[Boltzmann equation in r2SCAN] ThFe4Sb12 (Im-3, cubic), temperature: 300: mean width of the phonons, as a share of their frequency, at 300 K by the Boltzmann equation in r2SCAN = 1.06 %
[Boltzmann equation in r2SCAN] LuV(BO3)2 (R-3, rhombohedral), temperature: 300: mean width of the phonons, as a share of their frequency, at 300 K by the Boltzmann equation in r2SCAN = 1.35 %, share of the lattice thermal conductivity that is tunnelling between modes at 300 K by the Boltzmann equation in r2SCAN = 3.14 %
[Boltzmann equation in r2SCAN] K2LiVO4 (P212121), temperature: 300: mean width of the phonons, as a share of their frequency, at 300 K by the Boltzmann equation in r2SCAN = 8.20 %
[Boltzmann equation in r2SCAN] Ba4Mn2O7 (Cmce, orthorhombic), temperature: 300: mean width of the phonons, as a share of their frequency, at 300 K by the Boltzmann equation in r2SCAN = 2.04 %, share of the lattice thermal conductivity that is tunnelling between modes at 300 K by the Boltzmann equation in r2SCAN = 6.02 %